Crystal; Symmetry; System; Theory; Remark; Result
amorphous phase of In-Ga-Zn-O with 1:2:1 cation stoichiometry; -; "Ga atom (neighbours O at 1.83, 1.92, 1.94 and 1.99 Å; H at 1.70 Å; nearest metal Ga at 2.97 Å; 1.7 Å from the defect) at an O vacancy holding two H (charge 0; as two H on metals; the missing O was bonded to 2 In, 1 Ga and 1 Zn; nearest metals Zn at 2.1 Å, In at 2.2 Å, Ga at 2.3 Å, In at 2.4 Å and In at 3.3 Å)"; r²SCAN ΔSCF; "not checked against measurements; a learned potential made the glass"; Ga 2p chemical shift in binding energy, referenced to the average of all Ga sites in the defect-free film -0.37 eV
MeSH adsorbed on Si(111), with one H on each top Si atom; -; coverage 0.87 per nm², intact; r²SCAN+rVV10; -; "closest-contact distance between adsorbate S and surface H atoms not bonded to each other 3.05 Å; largest adsorption-induced change in C-H bond length 0.002 Å; largest adsorption-induced change in S-C bond length -0.001 Å; largest adsorption-induced change in S-H bond length 0.000 Å"
ordered Mg₀.₅Zn₀.₅O; Pmc2₁; Fe(Mg), ordered structure, atoms exchanged with the bulk elements; DFT-HSE06; "a hybrid suits this metal reservoir poorly; not checked against measurements"; "formation energy for EF in the middle of the band gap 1.37 eV; most stable charge state with the Fermi level at midgap 1 e; formation energy in the +1 charge state with the Fermi level at the valence band maximum -0.57 eV; formation energy in the 0 charge state with the Fermi level at the valence band maximum 2.46 eV"
vacuum-separated Hf₀.₅Zr₀.₅O₂ (010) slab containing 6 cation planes and constructed from the non-centrosymmetric orthorhombic structure (space group Pca2_1); -; c-axis polarization, plane-by-plane Hf/Zr alternation, top and bottom each with 2 NH in place of O per 27 Å² cell; r²SCAN+rVV10; "not checked against measurements; the bare film is only metastable"; ΔE_rxn of the bare slab with NH₃, evolving H₂O, per O exchanged for NH (negative if exothermic) 0.906 eV
reaction Al(N(CH₃)₂)I2* → AlI₂* + N(CH₃)₂* on Al-terminated D023-ZrAl₃(110); -; -; harmonic transition-state theory on rev-vdW-DF2; this method missed its lab check on barriers; "log10 k_fwd (s⁻¹) at 200 °C 6.8; log10 k_fwd (s⁻¹) at 300 °C 8.0; log10 k_fwd (s⁻¹) at 400 °C 8.8; log10 of the reverse reaction rate per site in s⁻¹ at unit coverages and 300 °C 6.1; base-10 logarithm of the reactive sticking coefficient at 300 °C 0.0"
free-standing HfO₂ slab (parent phase: tetragonal P42/nmc, orientation: (101), cation layers: 6); -; hkl for a 3.6 × 3.6 × 5.2 Å cell, adsorbate-free, 1 Hf → Ba substitution + 1 O vacancy per 45 Å² cell, Ba in cation layer 2 (surface = 1); r²SCAN on r²SCAN+rVV10 geometries; "the same calculation in r2SCAN+rVV10 missed its lab check; the doped film is only metastable; includes the doped film's leaving its phase with the dopants in the middle"; Ba segregation energy relative to the film center, negative if favourable 0.190 eV per Ba
SiO₂ on (1-100)-oriented GaN; -; "Si atom (bonded to 3 O at 1.62 to 1.66 Å and 1 Si at 2.44 Å; 1.4 Å from the defect's centre; 5.7 Å into the amorphous SiO2 from the interface) at an O vacancy (charge 0; 5.5 Å into the amorphous SiO2 from the interface) in a stack"; PBEsol ΔSCF on HSE06 geometries; "atoms' shifts narrowly missed their lab check; one small model of the interface; the frozen core made Si's shifts 12% too large in test molecules"; "Si 2p CLS vs. mean BE inside defect-free a-SiO₂ -0.38 eV; initial-state part of ΔEB(Si 2p) w.r.t. the mean EB of interior sites in amorphous SiO₂ with the defect absent 0.05 eV; core-hole relaxation contribution to the Si 2p chemical shift vs. the defect-free a-SiO₂ interior average -0.43 eV"
monoclinic HfO₂; -; V(O)–Nb(Hf) pair, charge -3, spin 1, on the O site with 3 Hf at a mean 2.08 Å, about C1 symmetry, nucleus: O with 2 Hf at 1.99 to 2.06 Å and 1 Nb at 2.10 Å, 2.1 Å from the atom with the most spin; DD-PBE0 on HSE06 geometries; the ground state is unsure; "¹⁷O hyperfine coupling (Axx + Ayy + Azz)/3 3.10 MHz; ¹⁷O dipolar hyperfine coupling T (A∥ = a_iso + 2T) 1.48 MHz; eQV_zz/h at the ¹⁷O nucleus -1.19 MHz; atomic spin population (Voronoi partitioning) 0.083 electrons"